compound; space group; case; theory; remark; result
OH-terminated amorphous HfO2 (6.7 OH nm⁻²); -; reaction O-H* + WF6 → O-WF5* + HF, 1.19 nm² cell; optB88-vdW//r2SCAN+rVV10; "r2SCAN+rVV10 missed its lab check on barriers; a higher saddle may lie on the way; a lower path may exist; one patch of a glass that a learned potential made"; ETS − E(separated reactants) -1.10 eV
low-density a-InGaZnO4 (ρ = 4.75 g/cm³); -; "O atom (bonded to 2 In and 1 Ga; 3.61 Å from the defect) at an O vacancy holding one H (charge +1; as H on metal; the missing O was bonded to 2 In and 1 Zn; nearest metals In at 1.7 Å, In at 2.4 Å, Ga at 3.1 Å, Zn at 3.3 Å and In at 3.6 Å)"; DFT (r2SCAN); "such values missed their lab check; a learned potential made the glass"; "¹⁷O C_Q 4.58 MHz; asymmetry parameter of the nuclear quadrupole interaction 0.58"
wurtzite BeO; P63mc; P on Be's site, charge +3, no free-carrier scattering, 1e20 defects/cm³, averaged over directions; r2SCAN + T-matrix and Boltzmann transport; this method missed its lab check on dopants that give free carriers; lattice thermal conductivity κL at 300 K in the mass-only approximation for defect scattering 221 W m-1 K-1
4H-SiC(0001) with bilayer-height steps and H termination away from the reaction site; -; "reaction SiH3* → SiH2* + H* (decomposition of an adsorbed fragment; the group's H moves to a surface C atom that is two bonds from its site) at two neighbouring atoms of a step's edge (C-SiH3 and bare C), 2.62 nm² cell"; r2SCAN+rVV10; not checked against measurements; ΔE_rxn -0.75 eV